Crystal & Case & Functional & Remark & Result \\
\hline
CH$_3$OH(a) → CH$_3$O(a) + H(a) on the Ru(10$\bar{1}$1) facet & - & r2SCAN+rVV10//rev-vdW-DF2 & not checked against measurements & surface reaction energy ΔE, each adsorbate in its own cell -1.07 eV \\
non-crystalline LaAlO$_3$ & reaction La-O + NH3 → La-NH2 + H-O of one molecule with one La-O bond, site: one bond selected for low TS energy, length: 2.79 Å, attacked La neighbours: 6 O, leaving O neighbours: 4 La, angles to the bond at O: 87°, 127°, 130° & r2SCAN on r2SCAN+rVV10 geometries & the same calculation in r2SCAN+rVV10 missed its lab check on reaction energies; a learned potential made the glass; other bonds change too; the search is unsure in glasses with a metal; the attacked bond doesn't fully break & energy of reaction from the separated gas molecule and glass, negative when energetically favored -0.20 eV \\
m-ZrO$_2$($\bar{1}$11) hydroxylated with 4.5 bridging OH nm⁻² & reaction Hf(MeCp)2Me2 → Hf(MeCp)2Me* + Me* (Hf(MeCp)2Me2 = dimethylbis(methylcyclopentadienyl)hafnium), A = 1.33 nm² per cell & HSE06-D3(BJ)//r2SCAN+rVV10 & not checked against measurements & ΔE$_{rxn}$ (separated reactants → adsorbed products, surface annealed) -1.70 eV \\
dissociation of CH$_2$* into CH* and H* on the Si-terminated TiSi(210) surface (lattice parameters b < c < a) & - & RPBE//rev-vdW-DF2 & not checked against measurements & surface reaction energy ΔE, each adsorbate in its own cell 0.37 eV \\
the reaction SiClOC(CH3)(CHC(CH3)(O))* → SiOC(CH3)(CHC(CH3)(O))* + Cl* on Ni/Si-terminated NiSi(111) & - & rev-vdW-DF2 & not checked against measurements; the surface itself rearranges & surface reaction energy ΔE, each adsorbate in its own cell -0.27 eV \\
clean (110) facet of W & reaction Et2S → C2H5S* + C2H5* (Et2S = diethyl sulfide), A = 1.13 nm² per cell & rev-vdW-DF2//r2SCAN+rVV10 & not checked against measurements & energy of the adsorbed products relative to the separated reactants -3.23 eV \\
CO$_2$(ads) → CO(ads) + O(ads) on Ir(111) at a C precoverage of 3.9 nm⁻² & in-plane cell area 1.03 nm² & optB88-vdW//rev-vdW-DF2 & not checked against measurements; the search may have missed a lower arrangement of the layer & surface reaction energy ΔE, each adsorbate in its own cell -0.13 eV \\
H-passivated Si(110) with a single H bonded to every outermost Si atom & reaction Si-H* + MoO2Cl2 → Si-(MoO2Cl2·H)*, A = 1.25 nm² per cell & optB88-vdW//r2SCAN+rVV10 & not checked against measurements & energy of the adsorbed products relative to the separated reactants -0.59 eV \\